Calculated properties

indium gallium zinc oxide (ZnInGaO4) in R3m, cobalt-on-gallium substitution (Co_Ga), ordered model, neutral, 2 unpaired electrons; DFT (r2SCAN); distance between Co and its nearest O neighbour: 1.86 angstrom; radial force constant of the shortest Co–O pair: 8.9 eV/Å²; distance from Co to each of its 2nd to 4th closest O neighbours: 1.93 angstrom; Co–O stretching force constant for the 2nd to 4th nearest O atoms: 5.8 eV/Å²; interatomic distance r(Co–O) to the 5th closest O atom: 1.95 angstrom; spring constant along the line from cobalt to the 5th closest oxygen atom: 5.8 eV/Å²
β-silicon nitride in P63/m, phosphorus–boron complex (P_Si–B_Si), charge +1, spin 1/2, about C1 symmetry, nucleus: N with 1 B at 1.71 Å and 2 Si at 1.82 Å, with the most spin; hybrid DFT (HSE06); ¹⁴N isotropic hyperfine coupling constant: 31.8 MHz; dipolar hyperfine coupling T of ¹⁴N (A∥ = A_iso + 2T): 36.3 MHz; quadrupolar coupling constant CQ for nitrogen-14: 3.20 MHz; EFG asymmetry parameter η: 0.12; atomic spin population (Voronoi partitioning): 0.730 electrons; s-projected spin magnetization within the atom's PAW sphere: 0.021 electrons
reaction Ru(EtCp)* → Ru(cyclo[C(CH2CH2)CHCHCHCH])* + H* on Ru(10-11); rev-vdW-DF2 (remark: this method puts whole depositions too far uphill); reaction energy E_rxn, non-interacting separate adsorbates: -0.24 eV
Li2PdGa in F-43m; DFT (r2SCAN) (remark: not checked against measurements); open Fermi surface sheets as a percentage of total Fermi surface area: 79 %; closed hole pockets, proportion of FS area: 21 %